First-principles data

Task: estimate the r2SCAN meta-GGA result for HfV$_{2}$B$_{6}$ (space group P6/mmm).
Answer: electronic DOS in a window of about ±0.2 eV centered on the Fermi energy 0.370 states/eV per atom

Q: What does DFT (PBEsol) give for a Hf$_{2}$ZrTiN$_{4}$(11$\bar{2}$0) slab (space group R$\bar{3}$m) (6.3 Å thick) (remark: doubtful)?
A: The electronic DOS in a window of about ±0.2 eV centered on the Fermi energy is 0.477 states/eV per atom.

Task: estimate the DFT (PBEsol) result for the (010) surface of TaNbMnB4 (space group Imm2) (6.4 Å film).
Answer: electronic DOS in a window of about ±0.2 eV centered on the Fermi energy 0.566 states/eV per atom, near-E$_{F}$ spin polarization -1.35 % and maximum local spin moment 2.928 μ_B

Q: What does DFT-LDA give for VSiTe (space group P4/nmm)?
A: The electronic DOS in a window of about ±0.2 eV centered on the Fermi energy is 0.693 states/eV per atom.

Task: estimate the HSE06 hybrid DFT result for a Ti$_{2}$NbAl$_{5}$(100) slab (space group I4/mmm) (5.9 Å thick).
Answer: electronic DOS in a window of about ±0.2 eV centered on the Fermi energy 0.451 states/eV per atom

Task: estimate the DFT (PBEsol) result for a MnPt$_{2}$Al(110) slab (space group P4/mmm) (12.1 Å thick) (remark: not the ground state).
Answer: electronic DOS in a window of about ±0.2 eV centered on the Fermi energy 0.445 states/eV per atom, near-E$_{F}$ spin polarization -19.40 % and maximum local spin moment 4.201 μ_B

Task: estimate the DFT (PBEsol) result for a (110)-oriented film of MnPtCuAl (t ≈ 11 Å, outermost Al atoms replaced with Ga).
Answer: electronic DOS in a window of about ±0.2 eV centered on the Fermi energy 0.449 states/eV per atom, near-E$_{F}$ spin polarization -13.67 % and maximum local spin moment 3.920 μ_B

Task: estimate the TASK result for an isolated sheet of HfTiTe$_{4}$ (space group P2/m) (2L).
Answer: electronic DOS in a window of about ±0.2 eV centered on the Fermi energy 0.230 states/eV per atom